DFT results

| Formula | Symmetry | Theory | Remark | Formation energy per atom [eV/atom] |
|---|---|---|---|---|
| trigonal Mo$_{3}$SSe$_{7}$Sn | No. 156 | SG4 | doubtful: it includes the strain energy of another functional's geometry | -0.5 |
| hexagonal PSnTi$_{2}$ | No. 194 | MS2 | - | -0.8 |